DFT results

Pt3Cd3Ga2 (Pmm2) | PBE (remark: doubtful: it includes the strain energy of another functional's geometry) | formation energy: -0.17 eV per atom
Ge<sub>2</sub>Sc<sub>2</sub>Te<sub>5</sub> (P-3m1) | r²SCAN+rVV10 | formation energy: -0.77 eV per atom
In<sub>3</sub>Ga<sub>3</sub>P<sub>5</sub>As (P3m1) | PET-MAD-S 1.6 (machine-learned potential) | formation energy: -0.40 eV per atom
Mo6SnAs (Pm-3) | PBE | formation energy: 0.04 eV per atom
ordered In<sub>0.375</sub>Ga<sub>0.625</sub>Sb (Pm) | PBE | formation energy: -0.13 eV per atom
Rb2PbClF6 (Fm-3m) | LDA | formation energy: -2.10 eV per atom
ordered MoS<sub>0.5</sub>Se<sub>1.5</sub> (P-6m2) | PBE+D3(BJ) | formation energy: -0.75 eV per atom
TaIr<sub>2</sub>NiSi<sub>4</sub> (Pm) | r2SCAN (remark: doubtful: it includes the strain energy of another functional's geometry) | formation energy: -0.30 eV per atom
LuMo<sub>3</sub>Fe<sub>5</sub>Ni<sub>4</sub> (Cm) | PBE | formation energy: -0.06 eV per atom
Na2SeO (P31m) | PBE | formation energy: -0.97 eV per atom
HgPbTe<sub>2</sub> (P4/mmm) | r2SCAN (remark: doubtful: it includes the strain energy of another functional's geometry) | formation energy: -0.23 eV per atom
PtNiCo2 (C2/m) | PET-OMat-S (machine-learned potential) | formation energy: -0.03 eV per atom
Ti<sub>3</sub>W<sub>3</sub>Al<sub>2</sub>C<sub>4</sub> (P-3m1) | PET-MAD-S 1.6 (machine-learned potential) | formation energy: -0.53 eV per atom
Cr<sub>4</sub>GaAlC<sub>2</sub> (P-6m2) | LDA | formation energy: -0.23 eV per atom
lead zirconate titanate 50/50 (P4/mmm) | PBEsol | formation energy: -2.45 eV per atom
zinc germanium dinitride (P3m1) | PET-MAD-S 1.6 (machine-learned potential) | formation energy: -0.18 eV per atom
TiPtSi (F-43m) | PET-OMat-S (machine-learned potential) | formation energy: -0.95 eV per atom
Al$_4$S$_2$SeTe (P3m1), P3m1 configuration, 12% heteroatomic pairs | PBE+D3(BJ) | formation energy: -0.64 eV per atom
Mg<sub>2</sub>CdSn<sub>2</sub>S<sub>5</sub> (I4/mmm) | PBE | formation energy: -0.77 eV per atom
HfSiC<sub>2</sub> (P3m1) | LDA (remark: doubtful: it includes the strain energy of another functional's geometry) | formation energy: -0.06 eV per atom
NbMoS2Se2 (P-6m2) | PBE (remark: doubtful: it includes the strain energy of another functional's geometry) | formation energy: -0.86 eV per atom
Ga<sub>2</sub>TaNbN<sub>4</sub> (P3m1), P3m1 order with 10% unlike pairs | LDA (remark: doubtful: it includes the strain energy of another functional's geometry) | formation energy: -1.02 eV per atom
InGa<sub>2</sub>Al<sub>3</sub>As<sub>6</sub> (P31m) | PET-MAD-S 1.6 (machine-learned potential) | formation energy: -0.50 eV per atom
Pd<sub>2</sub>Ni<sub>2</sub>GeSi (P-6m2) | PBE | formation energy: -0.30 eV per atom